Relaxed structures from a DFT study of the reaction MoO2(acac)2* → MoO2(acac)* + acac* on Mo(321) precovered with 9.0 NH per nm²

They can include metastable forms and reference structures, such as a clean host or a free molecule. Learned potentials proposed many of the starting structures, and made any amorphous part.

A slab (H15Mo99N15), relaxed in rev-vdW-DF2 with the first 45 atoms held:
129
Lattice="13.6343 0 0 -5.9991 12.2436 0 0 0 27.5" pbc="T T F"
Mo 0 0 6
Mo 2.363 1.36 6
Mo 4.727 2.721 6
Mo 7.09 4.081 6
Mo 9.453 5.442 6
Mo -1.818 6.802 6
Mo 0.545 8.162 6
Mo 2.909 9.523 6
Mo 5.272 10.883 6
Mo 9.271 0.291 6.841
Mo 11.635 1.652 6.841
Mo 0.364 3.012 6.841
Mo 2.727 4.373 6.841
Mo 5.09 5.733 6.841
Mo 7.453 7.093 6.841
Mo -3.818 8.454 6.841
Mo -1.454 9.814 6.841
Mo 0.909 11.175 6.841
Mo 4.908 0.583 7.683
Mo 7.272 1.943 7.683
Mo 9.635 3.304 7.683
Mo -1.636 4.664 7.683
Mo 0.727 6.025 7.683
Mo 3.09 7.385 7.683
Mo 5.454 8.745 7.683
Mo 7.817 10.106 7.683
Mo -3.454 11.466 7.683
Mo 0.545 0.875 8.525
Mo 2.909 2.235 8.525
Mo 5.272 3.595 8.525
Mo 7.635 4.956 8.525
Mo 9.998 6.316 8.525
Mo -1.272 7.677 8.525
Mo 1.091 9.037 8.525
Mo 3.454 10.397 8.525
Mo 5.817 11.758 8.525
Mo 9.817 1.166 9.366
Mo 12.18 2.526 9.366
Mo 0.909 3.887 9.366
Mo 3.272 5.247 9.366
Mo 5.636 6.608 9.366
Mo 7.999 7.968 9.366
Mo -3.272 9.328 9.366
Mo -0.909 10.689 9.366
Mo 1.454 12.049 9.366
Mo 3.096 0.111 10.202
Mo 5.456 1.47 10.203
Mo 7.807 2.828 10.214
Mo 10.165 4.197 10.198
Mo -1.101 5.566 10.186
Mo 1.272 6.917 10.198
Mo 3.646 8.266 10.204
Mo 6.01 9.625 10.208
Mo -5.261 10.991 10.209
Mo 12.414 0.415 11.045
Mo 1.132 1.784 11.036
Mo 3.484 3.146 11.024
Mo 5.834 4.494 11.044
Mo 8.194 5.848 11.031
Mo -3.071 7.22 11.03
Mo 1.698 9.957 11.022
Mo 4.051 11.3 11.033
Mo -0.68 8.594 11.058
Mo 10.329 2.042 11.927
Mo -0.946 3.395 11.88
Mo 1.442 4.756 11.871
Mo 3.821 6.129 11.931
Mo -0.368 11.585 11.943
Mo 8.001 0.691 11.97
Mo 6.191 7.478 11.961
Mo 8.564 8.826 11.956
Mo -2.726 10.207 11.955
Mo 10.759 5.139 12.734
Mo 3.647 1.072 12.759
Mo 6.03 2.409 12.78
Mo 8.406 3.774 12.78
Mo -0.511 6.465 12.758
Mo 1.869 7.853 12.775
Mo 4.223 9.212 12.791
Mo 6.602 10.542 12.799
Mo -4.667 11.902 12.793
Mo -0.629 1.28 13.442
Mo 1.643 2.665 13.477
Mo -0.088 9.451 13.471
Mo 2.228 10.791 13.507
Mo 4.668 12.136 13.489
Mo 3.93 4.012 13.553
Mo 6.375 5.364 13.581
Mo 8.778 6.721 13.58
Mo -2.457 8.066 13.573
Mo -0.566 4.139 14.252
Mo 1.746 5.564 14.255
Mo 5.961 0.165 14.387
Mo 10.718 2.767 14.381
Mo 4.098 6.886 14.439
Mo 8.842 9.593 14.44
Mo -2.325 10.962 14.409
Mo 8.346 1.431 14.53
Mo 6.458 8.247 14.455
N 4.046 0.663 14.819
N 6.401 2.118 14.813
N 8.785 3.395 14.814
N 11.17 4.661 14.805
N -0.135 6.022 14.86
N 2.215 7.446 14.89
N 4.543 8.825 14.873
N 6.931 10.173 14.886
N -4.27 11.491 14.862
N 4.918 5.039 15.032
N 7.366 6.44 15.034
N 9.764 7.811 15.028
N -1.422 9.174 14.997
N 10.252 0.931 15.238
N 1.729 11.813 15.252
H 3.716 1.333 15.524
H 6.136 2.798 15.534
H 8.51 4.063 15.542
H 10.823 5.304 15.522
H -4.579 12.193 15.546
H -0.486 6.627 15.609
H 1.852 8.096 15.596
H 4.189 9.463 15.596
H 6.61 10.836 15.601
H 4.982 4.869 16.043
H 7.406 6.247 16.043
H 9.796 7.611 16.036
H -1.357 8.937 15.993
H 10.57 0.61 16.158
H 1.943 11.456 16.189
